DFT results

At the WC level, monoclinic Al₂RhRu in #6 (remark: doubtful: it includes the strain energy of another functional's geometry) shows an energy relative to the P2/m phase of -3.40 meV per atom.

At the r²SCAN level, Li4MnCo3O8 in R-3m (remark: doubtful: it includes the strain energy of another functional's geometry) shows an energy relative to the P2/m phase of 34.03 meV per atom.

At the PW91 level, tetragonal ordered Ga₀.₅Al₀.₅N in #141 (remark: doubtful: it includes the strain energy of another functional's geometry) shows an energy relative to the P2/m phase of 0.09 meV per atom.

At the RPBE level, rhombohedral ordered Zr₀.₅Ti₀.₅N in #166 (remark: doubtful: it includes the strain energy of another functional's geometry) shows an energy relative to the P2/m phase of -5.22 meV per atom.

At the r²SCAN level, cubic Co₃Ni in #221 (remark: doubtful: it includes the strain energy of another functional's geometry) shows an energy relative to the P2/m phase of -9.91 meV per atom.

According to rSCAN, cubic YScO₃ (yttrium scandate) in #221 (remark: doubtful: it includes the strain energy of another functional's geometry) has an energy relative to the P2/m phase of 407.2 meV per atom.